{"compound": "β-Ga2O3 (C2/m) with Nb on 4.17% of the Ga sites (1.6×10²¹ cm⁻³)", "system": "periodic array of neutral dopants, site beside 6 O, at the undoped r2SCAN lattice, site symmetry m, no spin-orbit coupling", "method": "TASK on r2SCAN geometries", "remark": "not checked against measurements; dopant states pin the Fermi level, so the carrier count is an estimate", "band velocity relative to the undoped band's (corrected for the array's band folding, conduction band, at the level that 0.5 electrons per dopant would reach)": 0.96, "spectral weight kept by the unfolded band (conduction band, at the level that 0.5 electrons per dopant would reach) [%]": 89, "share of the band on Nb (conduction band, at the level that 0.5 electrons per dopant would reach) [%]": 4.5, "share of the band on the replaced atom before doping (conduction band, at the level that 0.5 electrons per dopant would reach) [%]": 2.2}
{"compound": "the gas-phase reaction Cu(hfac)(NCMe) → Cu(hfac) + MeCN", "system": "NCMe: acetonitrile, hfac: hexafluoroacetylacetonato", "method": "r2SCAN-D4//PBE0-D3(BJ)", "remark": "this method missed its lab check", "bond strength as the dissociation enthalpy at T = 298 K [kJ mol⁻¹]": 163.7}
{"compound": "wurtzite ZnO doped with 25% Ca on the cation sites", "system": "(0001) film, biaxial strain ε = -3%, one quasi-random cation arrangement in a Zn36Ca12O48 cell", "method": "DFT (PBEsol)", "remark": "not checked against measurements", "electromechanical coupling factor kt² [%]": 6.7}
{"compound": "polar dissociation of an isolated TeHCl molecule to TeH⁺ and Cl⁻ by electron impact", "method": "r2SCAN-D4//ωB97X-D3(BJ)", "remark": "not checked against measurements", "minimum energy thermochemically required for the reaction at 0 K [eV]": 7.97}
{"compound": "wurtzite AlN co-doped with Mg (16.7% of cation sites) and Ta (8.33% of cation sites)", "system": "(0001) film, +1% epitaxial strain, one Al36Mg8Ta4N48 SQS supercell, single-domain state", "method": "DFT (LDA)", "remark": "not checked against measurements", "C11 [GPa]": 319, "C12 [GPa]": 128, "C13 [GPa]": 117, "C33 [GPa]": 239, "C44 [GPa]": 104}
{"compound": "alpha-alumina", "space_group": "R-3c", "system": "Si-vacancy pair (Si_Al–V_Al), charge 0, spin 1, about C1 symmetry, nucleus: Al with 6 O at 1.82 to 2.00 Å, 1.94 Å from the atom with the most spin", "method": "hybrid DFT (HSE06)", "remark": "the isotropic part lacks core polarization", "²⁷Al Fermi contact coupling A_iso [MHz]": -11.9, "²⁷Al anisotropic hyperfine constant b (A∥ = a + 2b) [MHz]": 0.62}
{"compound": "Al2SiO5 on GaN(0001)", "system": "Si atom (bonded to 4 O at 1.56 to 1.69 Å; 4.6 Å into the amorphous Al2SiO5 from the interface at the N face (000-1) of GaN) in a stack", "method": "hybrid DFT (HSE06)", "remark": "one small model of the interface", "IAO atomic charge of silicon in the electronic ground state [e]": 1.79}
{"compound": "H interstitial in amorphous Ga-Zn-O (Ga:Zn = 1:1)", "system": "162-atom supercell, sample 1", "method": "HSE06 (relaxed in HSE06) + transition-state theory with r2SCAN prefactors", "remark": "a learned potential made the glass; the activation energy is too high, to judge by measurements", "activation energy of the defect's diffusivity at charge +1, 100 to 400 °C [eV]": 1.30, "log10 of the diffusion pre-exponential factor D_0 in cm²/s, charge state +1, 100 to 400 °C": -0.5}
{"compound": "underdense amorphous InGaZnO4 of density 5.53 g/cm³", "system": "O atom (bonded to 3 In and 1 Ga; 3.10 Å from the defect) at an O vacancy holding one H (charge -1; as H on metal; the missing O was bonded to 4 In; nearest metals In at 1.9 Å, In at 2.0 Å, In at 2.5 Å, In at 2.7 Å and Ga at 3.6 Å)", "method": "LAK on r2SCAN geometries", "remark": "such values missed their lab check; a learned potential made the glass; metals trap two of the electrons, and in HSE06 such forms are almost never as stable as charge +1; includes a lasting rearrangement of the glass; the sign means little, as η is near 1", "NQCC C_Q for ¹⁷O [MHz]": -1.91}
{"compound": "HfO2 in the tetragonal P42/nmc structure with Be replacing 6.25% of the cations, charge-balanced by vacancies on 3.12% of the O sites", "system": "zero stress, one Hf30Be2O62 special quasirandom structure (SQS)", "method": "DFT (LDA)", "remark": "the same calculation in r2SCAN+rVV10 missed its lab check; the tetragonal cell is distorted, and is tetragonal only on average", "ε_r^S (static, mean)": 29.2, "lowest principal static dielectric constant at constant strain": 21.2, "intermediate principal low-frequency dielectric constant at constant strain, ionic plus electronic": 28.7, "maximum principal value of the clamped static dielectric tensor (constant strain)": 37.7}
{"compound": "gaseous InMe2(acac)", "system": "name: (acetylacetonato)dimethylindium", "method": "B2GP-PLYP-D3(BJ)//ωB97X-D3(BJ)", "remark": "not checked against measurements", "IE_v [eV]": 8.42, "IE_ad [eV]": 7.93, "AEA [eV]": 0.12, "anion vertical detachment energy [eV]": 0.50}
{"compound": "Si(100)-(2×1), with one F on each dimer atom", "system": "etch step (*Si)2(*SiF)SnF + HF(g) → (*Si)2SnF2 + *SiHF (HF breaking the Sn-Si dimer bond; Sn in place of the reacting Si atom), 1.18 nm² cell", "method": "r2SCAN+rVV10", "equilibrium length of the product's new Sn-F bond [Å]": 1.92, "equilibrium length of the product's new Si-H bond [Å]": 1.49}
{"compound": "the gas-phase dissociative electron attachment e⁻ + Zr(NMe2)2 → Zr(NMe2) + NMe2⁻", "method": "ωB97M-V//ωB97X-D3(BJ)", "remark": "not checked against measurements; a ground state's spin is unsure; spin-contaminated", "minimum energy thermochemically required for the reaction at 0 K [eV]": 3.29}
{"compound": "RhH* → Rh* + H* on Rh(111)", "method": "harmonic transition-state theory on optB88-vdW//rev-vdW-DF2", "remark": "the same calculation in rev-vdW-DF2 missed its lab check on barriers", "log10 of the forward rate constant in s⁻¹ at 200 °C": 10.5, "log10 of the forward rate constant in s⁻¹ at 300 °C": 10.9, "log10 of the forward rate constant in s⁻¹ at 400 °C": 11.2, "log10 of the reverse rate coefficient in s⁻¹ per surface site at 300 °C, for unit coverages of the reacting species": 11.7}
{"compound": "gas-phase dissociative ionization e⁻ + Se(SiMe3)Cl → SeCl⁺ + SiMe3 + 2 e⁻", "method": "r2SCAN-D4//ωB97X-D3(BJ)", "remark": "not checked against measurements", "minimum energy thermochemically required for the reaction at 0 K [eV]": 12.46}
{"compound": "reaction Ru(EtCp)2* → Ru(EtCp)* + (EtCp)* on Ru(0001)", "method": "optB88-vdW//rev-vdW-DF2", "remark": "the same calculation in rev-vdW-DF2 missed its lab check; the path may rise further; only an estimate, as no saddle converged", "forward activation barrier from the adsorbed reactant [eV]": 1.65, "transition-state energy relative to the gas-phase reactant [eV]": 0.20}
{"compound": "α-quartz SiO2", "space_group": "P3221", "system": "Sn on Si's site next to a vacancy of O, charge +1, spin 1/2, about C1 symmetry", "method": "PBEsol on HSE06 geometries", "remark": "this charge is never the stable one", "spin population summed over all O atoms [electrons]": 0.41, "spin population summed over all Si atoms [electrons]": 0.02, "spin population summed over all Sn atoms [electrons]": 0.57}
{"compound": "HfCp(NMe2)3 adsorbed on bare monoclinic HfO2(-111)", "system": "0.76 intact molecules per nm²", "method": "ωB97M-V//r2SCAN+rVV10", "remark": "not checked against measurements", "E_slab+ads − E_slab − E_ads,free [eV]": -3.44}
{"compound": "ordered Si0.5Ge0.5", "space_group": "F-43m", "system": "lattice Si atom given an initial recoil energy, 11.9 eV PKA bonded to 4 Ge, 144-atom supercell, 0 K, recoil along [0.27 -0.77 1], 48° from the direction to a bonded neighbor, impact parameter 1.0 Å relative to the Si atom 3.8 Å ahead, single trajectory", "method": "r2SCAN molecular dynamics", "E_kin of the PKA at 37.53 fs [eV]": 4.05, "E_kin of the PKA at 55.14 fs [eV]": 1.85, "E_kin of the PKA at 83.97 fs [eV]": 0.69, "E_kin of the PKA at 123.71 fs [eV]": 0.42, "E_kin of the PKA at 188.3 fs [eV]": 0.03, "E_kin of the PKA at 277.73 fs [eV]": 0.04}
{"compound": "amorphous TiO2 with 4.1×10¹⁴ OH/cm²", "system": "bis(ethylcyclopentadienyl)ruthenium adsorbed on a full inhibitor layer of (dimethylamino)trimethylsilane (bound by SiMe3(NMe2) + H* → SiC3H9* + C2H7N; 3.4 per nm²), cell footprint 1.46 nm², gas pressure set to 10 Pa", "method": "transition-state theory on HSE06-D3(BJ)//r2SCAN+rVV10", "remark": "not checked against measurements; one patch of a glass that a learned potential made; with estimated vibrations", "log₁₀ of the equilibrium fractional surface coverage of the undissociated molecule at 250 °C, reactions excluded": -7.7}
{"compound": "bare Cu(111)", "system": "reaction [C2H3O2]* + HfCl4 → Cl* + [C2H3O2]HfCl3* at a full inhibitor layer of acetic acid (bound by AcOH → C2H3O2* + ½ H2; 6.7 per nm²), 1.48 nm² cell, gas at 10 Pa", "method": "transition-state theory on rev-vdW-DF2//r2SCAN+rVV10", "remark": "not checked against measurements; with estimated vibrations", "log10 of the rate constant from the adsorbed state in s⁻¹ at 250 °C": 7.2}
{"compound": "free-standing (110) slab of polar orthorhombic (Pca21) ZrO2 with 4 cation layers", "system": "polar axis ∥ c, adsorbate-free", "method": "r2SCAN+rVV10", "remark": "the same calculation in HSE06 missed its lab check; the k-mesh can miss a band edge", "depth of the bulk valence band maximum below the average of the two surface vacuum levels [eV]": 6.13}
{"compound": "gas-phase dissociative electron attachment e⁻ + GaMe2(OSiH3) → GaMe2 + SiH3O⁻", "method": "ωB97M-V//ωB97X-D3(BJ)", "remark": "not checked against measurements", "minimum energy thermochemically required for the reaction at 0 K [eV]": 1.71}
{"compound": "gaseous TaH", "system": "name: tantalum monohydride", "method": "binary-encounter-Bethe (BEB) theory on Hartree-Fock orbitals with an ωB97M-V threshold", "remark": "not checked against measurements; its ionization threshold is unsure; Hartree-Fock's electronic state may differ from DFT's; a ground state's spin is unsure", "Maxwellian electron-impact ionization rate coefficient at T_e = 2 eV [m³/s]": 1e-15, "Maxwellian electron-impact ionization rate coefficient at T_e = 3 eV [m³/s]": 5.1e-15, "Maxwellian electron-impact ionization rate coefficient at T_e = 5 eV [m³/s]": 2.1e-14, "Maxwellian electron-impact ionization rate coefficient at T_e = 10 eV [m³/s]": 7.4e-14}